Computed values

With DFT (PBE), we obtain for W3MoSe7Te (Cm) (+3.38% shear strain between [001] and [010]) (remark: doubtful) an average electron effective mass of 0.60 mₑ.
Calculations on AlB2N3 (Cmc21) (at 16 GPa) with optB88-vdW yield an average electron effective mass of 0.89 mₑ.
Calculations on SbBN2 (P-3m1) with GLLB-SC (remark: doubtful) yield an average electron effective mass of 0.64 mₑ.
Calculations on Si6GeC5 (P31m) (-3% uniaxial strain along [11-20]) with DFT (PBE) yield an average electron effective mass of 0.32 mₑ.
With WC, we obtain for HfMoO5 (C2/m) (Cm order with 86% unlike pairs) (remark: doubtful) an average electron effective mass of 0.80 mₑ.
Calculations on HfSi2O6 (C222) with DFT (PBE) yield an average electron effective mass of 0.57 mₑ.
With DFT-LDA, we obtain for TiSi3O8 (R-3m) (-0.75% biaxial strain in the (11-20) plane) (remark: doubtful) an average electron effective mass of 3.71 mₑ.
Calculations on monoclinic indium monoselenide (+1.2% biaxial strain in the (001) plane) with PBE+D3(BJ) yield an average electron effective mass of 0.18 mₑ. When unstrained InSe (phase not stated) is measured, the electron mass is 0.143 m_e.
With DFT (PBE), we obtain for AlGa3O6 (Cm) (+2% biaxial strain in the (010) plane, other dimensions held) an average electron effective mass of 0.25 mₑ.
Calculations on AlGa5N6 (P-6m2) with RPBE+D3 yield an average electron effective mass of 0.21 mₑ.
Calculations on TiSiC2 (P63mc) (+3% biaxial strain in the (0001) plane, other dimensions held) with DFT-LDA yield an average electron effective mass of 0.41 mₑ.
Calculations on Al3PAs2 (Imm2) (on the lattice of Ga3PAs2) with PBE+D4 (remark: doubtful) yield an average electron effective mass of 0.32 mₑ.